| Formula | Space group | Case | Functional | Remark | Result |
|---|---|---|---|---|---|
| Ti5Pt3 | Cmmm | Zn substituting for Pt (next to 4 Pt and 8 Ti), 1 in 12 | DFT-r2SCAN | - | substitution energy 1.32 eV |
| MoO2 | Fm-3m | (311) surface, 8.9 Å film | HISS | doubtful: it includes the strain energy of another functional's geometry | surface energy 2.37 J/m² |
| triclinic LaLu₃W₆O₂₄ | P1, triclinic | - | DFT (LDA) | doubtful: it includes the strain energy of another functional's geometry | energy of mixing from La2W3O12 and Lu2W3O12 in the C2/c structure 7.336 meV/atom |
| rhombohedral Rb₂KAu₃Bi₂ | R3̄m, rhombohedral | neutral Au interstitial (Auᵢ), supercell size: 32 atoms, reference: pure elements | DFT-r2SCAN | doubtful | formation energy 0.96 eV |